Calculated properties

intermetallic ScRhGa<sub>5</sub> (P4/mmm) | DFT-r2SCAN | volume-normalized absorption cross section of a small nanosphere in water (400–700 nm) 13 μm²/μm³ | volume-normalized absorption cross section of a small nanosphere in water (700–1350 nm) 5.3 μm²/μm³
intermetallic CaAg<sub>6</sub>Al<sub>4</sub> (P-6m2) | DFT-r2SCAN | volume-normalized absorption cross section of a small nanosphere in water (400–700 nm) 21 μm²/μm³ | volume-normalized absorption cross section of a small nanosphere in water (700–1350 nm) 2.7 μm²/μm³
ScPd<sub>5</sub>P (scandium palladium phosphide) (P4/mmm) | DFT-r2SCAN | volume-normalized absorption cross section of a small nanosphere in water (400–700 nm) 14 μm²/μm³ | volume-normalized absorption cross section of a small nanosphere in water (700–1350 nm) 2.6 μm²/μm³
CLu<sub>2</sub>Os<sub>2</sub>Si<sub>2</sub> (C2/m) | DFT-r2SCAN | volume-normalized absorption cross section of a small nanosphere in water (400–700 nm) 11 μm²/μm³ | volume-normalized absorption cross section of a small nanosphere in water (700–1350 nm) 4.0 μm²/μm³
intermetallic Sc<sub>2</sub>Ir<sub>4</sub>GaAl (P4/mmm) | DFT-r2SCAN | volume-normalized absorption cross section of a small nanosphere in water (400–700 nm) 15 μm²/μm³ | volume-normalized absorption cross section of a small nanosphere in water (700–1350 nm) 3.3 μm²/μm³
HfTaSnC (hafnium tantalum tin carbide) (P-3m1) | DFT-r2SCAN | volume-normalized absorption cross section of a small nanosphere in water (400–700 nm) 15 μm²/μm³ | volume-normalized absorption cross section of a small nanosphere in water (700–1350 nm) 5.5 μm²/μm³
intermetallic PtCuZn<sub>3</sub> (C2/c) | DFT-r2SCAN | volume-normalized absorption cross section of a small nanosphere in water (400–700 nm) 22 μm²/μm³ | volume-normalized absorption cross section of a small nanosphere in water (700–1350 nm) 3.0 μm²/μm³
BaBiSb (Cmcm) | r2SCAN+rVV10 | volume-normalized absorption cross section of a small nanosphere in water (400–700 nm) 25 μm²/μm³ | volume-normalized absorption cross section of a small nanosphere in water (700–1350 nm) 6.5 μm²/μm³
BaLa<sub>5</sub>S<sub>8</sub> (barium lanthanum sulfide) (I-4) | DFT-r2SCAN | volume-normalized absorption cross section of a small nanosphere in water (400–700 nm) 1.6 μm²/μm³ | volume-normalized absorption cross section of a small nanosphere in water (700–1350 nm) 3.6 μm²/μm³
SrCr<sub>2</sub>P<sub>2</sub> (strontium chromium phosphide) (I4/mmm) | DFT-r2SCAN | volume-normalized absorption cross section of a small nanosphere in water (400–700 nm) 17 μm²/μm³ | volume-normalized absorption cross section of a small nanosphere in water (700–1350 nm) 11 μm²/μm³
BaPtGe (barium platinum germanide) (Pnma) | DFT-r2SCAN | volume-normalized absorption cross section of a small nanosphere in water (400–700 nm) 23 μm²/μm³ | volume-normalized absorption cross section of a small nanosphere in water (700–1350 nm) 5.2 μm²/μm³
intermetallic MgTaRu<sub>2</sub> (Fm-3m) | DFT-r2SCAN | volume-normalized absorption cross section of a small nanosphere in water (400–700 nm) 8.5 μm²/μm³ | volume-normalized absorption cross section of a small nanosphere in water (700–1350 nm) 6.8 μm²/μm³
LaTiTaGe<sub>2</sub> (lanthanum titanium tantalum germanide) (I-4m2) | DFT-r2SCAN | volume-normalized absorption cross section of a small nanosphere in water (400–700 nm) 14 μm²/μm³ | volume-normalized absorption cross section of a small nanosphere in water (700–1350 nm) 5.2 μm²/μm³
intermetallic FePd<sub>5</sub>Cu<sub>4</sub> (P4/mmm) | DFT-r2SCAN | volume-normalized absorption cross section of a small nanosphere in water (400–700 nm) 18 μm²/μm³ | volume-normalized absorption cross section of a small nanosphere in water (700–1350 nm) 4.0 μm²/μm³
Mg<sub>2</sub>Ni<sub>12</sub>Si<sub>7</sub> (magnesium nickel silicide) (P-6) | DFT-r2SCAN | volume-normalized absorption cross section of a small nanosphere in water (400–700 nm) 18 μm²/μm³ | volume-normalized absorption cross section of a small nanosphere in water (700–1350 nm) 5.1 μm²/μm³
intermetallic Ni<sub>2</sub>PtGa (P4/mmm) | DFT-r2SCAN | volume-normalized absorption cross section of a small nanosphere in water (400–700 nm) 14 μm²/μm³ | volume-normalized absorption cross section of a small nanosphere in water (700–1350 nm) 3.1 μm²/μm³
Ti<sub>4</sub>PdN<sub>2</sub> (titanium palladium nitride) (Cmcm) | DFT-r2SCAN | volume-normalized absorption cross section of a small nanosphere in water (400–700 nm) 17 μm²/μm³ | volume-normalized absorption cross section of a small nanosphere in water (700–1350 nm) 4.9 μm²/μm³
LaAgAu4Ga2 (R-3m) | DFT-r2SCAN | volume-normalized absorption cross section of a small nanosphere in water (400–700 nm) 22 μm²/μm³ | volume-normalized absorption cross section of a small nanosphere in water (700–1350 nm) 3.3 μm²/μm³
intermetallic BaMg<sub>2</sub>Ga<sub>2</sub> (I4/mmm) | DFT-r2SCAN | volume-normalized absorption cross section of a small nanosphere in water (400–700 nm) 21 μm²/μm³ | volume-normalized absorption cross section of a small nanosphere in water (700–1350 nm) 6.5 μm²/μm³
GeLaOPt (P4/nmm) | DFT-r2SCAN | volume-normalized absorption cross section of a small nanosphere in water (400–700 nm) 16 μm²/μm³ | volume-normalized absorption cross section of a small nanosphere in water (700–1350 nm) 12 μm²/μm³
intermetallic CuAl (P6/mmm) | DFT-r2SCAN | volume-normalized absorption cross section of a small nanosphere in water (400–700 nm) 17 μm²/μm³ | volume-normalized absorption cross section of a small nanosphere in water (700–1350 nm) 3.9 μm²/μm³
LaNiPdP2 (P4/nmm) | DFT-r2SCAN | volume-normalized absorption cross section of a small nanosphere in water (400–700 nm) 16 μm²/μm³ | volume-normalized absorption cross section of a small nanosphere in water (700–1350 nm) 7.4 μm²/μm³
intermetallic NbRh<sub>4</sub>Pt<sub>4</sub> (I4/mmm) | DFT-r2SCAN | volume-normalized absorption cross section of a small nanosphere in water (400–700 nm) 7.8 μm²/μm³ | volume-normalized absorption cross section of a small nanosphere in water (700–1350 nm) 2.8 μm²/μm³
BiS<sub>4</sub>SbTl<sub>2</sub> (Imma) | r2SCAN+rVV10 | volume-normalized absorption cross section of a small nanosphere in water (400–700 nm) 5.9 μm²/μm³ | volume-normalized absorption cross section of a small nanosphere in water (700–1350 nm) 1.6 μm²/μm³